First-principles data

Ga2CuY (space group Cmmm, no. 65) by DFT (r2SCAN) => states at the Fermi level per eV per atom of its element (Y 4d) 0.78, states at the Fermi level per eV per atom of its element (Cu 3d) 0.15, states at the Fermi level per eV per atom of its element (Ga 4s) 0.028, states at the Fermi level per eV per atom of its element (Ga 4p) 0.36
V13Rh3 (space group Amm2) by DFT (r2SCAN) => colour CIELAB (L*) 82, colour CIELAB (a*) 1, colour CIELAB (b*) 3, colour CIELAB (C*) 3